| Compound | System | Method | Remark | Vacuum level at the polarization's positive face minus that at its negative face [eV] |
|---|---|---|---|---|
| a free-standing (001) film of 8 cation layers cut from polar orthorhombic (Pca21) HfO2 | polar axis c, with 2 H2O taken up on each face per 26 Å² cell, faces named by its polarization as cut | LDA on r2SCAN+rVV10 geometries | not checked against measurements; the film left that phase as it relaxed, and what it became depends on the search; sensitive to the arrangement of H | -0.46 |
| Pca2_1 Hf0.5Zr0.5O2 (111) slab in vacuum (5 cation layers) | polar axis c, Hf and Zr in alternate planes, with 1 × (Cl⁻ added on the positive face and H⁺ added on the negative face) per 45 Å² cell | PBEsol on r2SCAN+rVV10 geometries | not checked against measurements; sensitive to the arrangement of H | 1.36 |
| Pca2_1 ZrO2 (111) slab in vacuum (5 cation layers) | polar axis c, with 3 H2O taken up on each face per 46 Å² cell | LDA on r2SCAN+rVV10 geometries | not checked against measurements; sensitive to the arrangement of H | -1.60 |